Calculated properties

With RPBE, we obtain for interstitial O at the Σ5 (310)[001] symmetric tilt grain boundary in fcc Cu (one O atom per 0.20 nm² of boundary, pulled along its normal at 0 K with the lateral lattice held, 40-site bicrystal 3.6 Å across at its narrowest with boundaries 12 Å apart) (remark: not checked against measurements; usually a few % past an instability) a peak normal stress σ<sub>max</sub> in an ab initio tensile test of 8.6 GPa.